DFT results

## aqueous In-P scission with HBr as the etching species (In(OH)2(H2O)-PH2 cluster for InP), reactants plus 3 explicit H2O, preformed etchant complex conc. 1 M, incoming group attaches to the metal first
r²SCAN-D4/SMD//B3LYP-D4 results
remark: this method missed its lab check; includes the metal's uptake of water; the metal may hold too few waters
Gibbs free energy of the first intermediate (bond intact, new non-water ligand on the metal) relative to the separated reactants at 25 °C: -72.7 kJ/mol
Gibbs free energy change from the isolated reactants to the second transition state (involving 3 H transfers) at 25 °C: 4.1 kJ/mol
relative Gibbs energy ΔG of INT2 (bond uncleaved, incoming non-water group bound to the metal, 25 °C, separated reactants as zero): -35.5 kJ/mol

## splitting of the Si–Si bond of the SiGe model cluster SiH2(OH)-Si(SiH3)2GeH3 in water with HF2⁻ as the etching species, 3 additional explicit H₂O, etchant at 1 mol L⁻¹, associative reaction path
ωB97M-V/SMD//B3LYP-D4 results
remark: this method missed its lab check
Gibbs energy change from the separated reactants to the first intermediate (adduct) at 25 °C: 28.1 kJ/mol
second-intermediate free energy referenced to the free reactants (bond broken, entering group bonded to the centre, 25 °C): 17.2 kJ/mol
ΔG(separated reactants → H-transfer TS3) at 25 °C: 34.2 kJ/mol